| formula | symmetry | system | functional | remark | result |
|---|---|---|---|---|---|
| HfO2 | Pca21 | (Zr_Hf + N_O) complex, charge +3, at a 3-fold site of O, C1 symmetry, local vibrational mode: the highest of 2, mainly a stretch of O-N | r2SCAN meta-GGA | - | fractional contribution of the defect's nitrogen atom to the kinetic energy of the mode 0.62; mode kinetic energy fraction on O at 1.45 Å from the defect's N 0.27; mode kinetic energy fraction on O at 1.46 Å from the defect's N 0.09 |
| α-cristobalite SiO2(101) surface with 4.9 single silanol groups per nm² | - | band of the torsion of OH bonded to Si (mixed with the bend of OH bonded to Hf; the lower in wavenumber of 2 such; one mode per cell) at the reacting site after the step Hf-O-H* + InMe3 → Hf-O-InMe2* + CH4 (earlier: HfCl4 binds at O-H and loses Cl as HCl, then H2O replaces the grafted group's Cl with OH, releasing HCl (three times)), A_cell = 1.6 nm² | rev-vdW-DF2 | not checked against measurements; the product may have lower forms | IR intensity per cell with the field normal to the surface 14 km/mol |
| amorphous In-Zn oxide (In:Zn = 1:2) | - | Zn atom (bonded to 4 O; 3.22 Å from the defect) at an O vacancy with two H 4.1 and 4.2 Å away (charge 0; as two H on metals; the missing O was bonded to 4 In; the metals nearest to the vacant site are In at 2.3 Å, In at 2.6 Å, In at 2.6 Å, In at 2.8 Å and Zn at 3.0 Å) | r2SCAN meta-GGA | not checked against measurements; a learned potential made the glass; with the core hole its sign may differ | initial-state Zn 1s core-level shift (CLS) from the mean Zn binding energy in the defect-free film 0.50 eV; initial-state Zn 1s core-level binding energy shift relative to the same atom in the defect-free structure -0.13 eV |
| the reaction cyclo[CH(O)CHCHCHCH]* → cyclo[CCHCH(O)CHCH]* + H* on Rh(100) | - | - | r²SCAN+rVV10//rev-vdW-DF2 | not checked against measurements | reaction energy E_rxn, non-interacting separate adsorbates 0.39 eV |
| C-for-Si substitution in the near-interface region of the SiO2/4H-SiC(11-20) stack | - | 0.6 Å into the amorphous SiO2 from interface 2, at a site bonded to 1 C + 3 O, Fermi level at the VBM of 4H-SiC, against graphite and Si | HISS | one site in one model; not checked against measurements | formation energy for a defect charge of +2 4.50 eV; formation energy for a defect charge of +1 5.21 eV; formation energy for a defect charge of 0 5.89 eV |
| 6-atom Sb cluster on β-Si3N4(10-10) with 4.5 NH2 and 4.5 NH per nm² | - | no chemical reaction with the support | GGA-PBEsol | the same calculation in r2SCAN+rVV10 missed its lab check; the flat form isn't level | energy of the non-flat (heaped or upright) geometry referenced to the flat-lying geometry -1.21 eV |
| amorphous SiO2 on amorphous InGaZnO4 | - | W on Ga's site with added H (charge +4; 6.8 Å into the amorphous InGaZnO4 from the interface; nearest its centre are O at 1.1 Å, H at 1.6 Å and W at 1.6 Å) in a stack | PBEsol on HSE06 geometries | atoms' shifts narrowly missed their lab check; one small model of the interface; includes a wider rearrangement of the stack; an unsure alignment | initial-state O 1s XPS shift produced by the defect at a single atomic site 4.0 Å from its center 0.80 eV; initial-state Zn 2p XPS shift produced by the defect at a single atomic site 4.2 Å from its center 0.92 eV; initial-state Zn 2p XPS shift produced by the defect at a single atomic site 4.4 Å from its center 0.76 eV; initial-state Ga 2p XPS shift produced by the defect at a single atomic site 4.5 Å from its center 0.70 eV; initial-state O 1s XPS shift produced by the defect at a single atomic site 4.9 Å from its center 0.67 eV |
| CH3CH(CH3)OH adsorbed on the (110) face of molybdenum with an existing adlayer of 2.3 acac/nm² | - | 1.75 nm² cell, acac: acetylacetonate | RPBE//rev-vdW-DF2 | the same calculation in rev-vdW-DF2 missed its lab check on clean surfaces; the layer has a lower arrangement that the search missed | chemisorption or physisorption energy (negative if bound) 0.83 eV |
| α-Al2O3 | - | (Cl_O + C_O) complex, charge 0, spin 1/2, about C1 symmetry, nucleus: O with 4 Al at 1.86 to 1.96 Å, 2.69 Å from the atom with the most spin | HSE06 hybrid DFT | - | PAW-sphere p spin population of the atom 0.026 electrons |
| Ga-Zn-O in the amorphous phase (Ga:Zn at. ratio 1:5) | - | O atom (neighbours Zn at 1.95 Å (which has 4 O), Zn at 1.97 Å (4 O), Zn at 1.99 Å (4 O), Zn at 2.01 Å (4 O); 2.16 Å from the defect) at an O vacancy (charge +2; the missing O was bonded to 4 Zn; nearest metals Zn at 2.1 Å, Zn at 2.4 Å, Zn at 2.5 Å, Zn at 2.5 Å and Zn at 3.0 Å) | r²SCAN ΔSCF | not checked against measurements; a learned potential made the glass; without the cell's charged background, about 0.2 eV higher per unit of positive charge | O 1s core-level shift (CLS) from the mean O binding energy in the pristine film 0.34 eV |
| amorphous Ga2O3 | - | O atom (bonded to 3 Ga; 2.72 Å from the defect) at an O vacancy with one H 2.3 Å away (charge -1; as H on metal; the missing O was bonded to 3 Ga; the metals nearest to the vacant site are Ga at 1.0 Å, Ga at 1.7 Å, Ga at 3.0 Å, Ga at 3.5 Å and Ga at 3.6 Å) | r2SCAN meta-GGA | not checked against measurements; a learned potential made the glass; metals trap two of the electrons; includes a lasting rearrangement of the glass; without the cell's charged background, about 0.2 eV higher per unit of positive charge; with the core hole its sign may differ | initial-state O 1s core-level shift (CLS) from the mean O binding energy in the defect-free film -0.65 eV; initial-state O 1s core-level binding energy shift relative to the same atom in the defect-free structure -0.11 eV |